Calculated properties

compound, system, functional, remark, bond length C-H [Å], bond length C-C [Å], height above the adsorbate-free surface's top heavy atom [Å]
non-crystalline SiO2 carrying 4.1 Si-CH3 terminations per nm² of surface, "C atom (in C4H8O; bonded to 3 H and C) of reacted butanal (turned into C5H11O (with CH3 from the slab, on Si)), θ = 0.69 nm⁻²", r2SCAN+rVV10, "one small patch, and a learned potential made the glass; other products may be lower", 1.09, 1.52, 2.6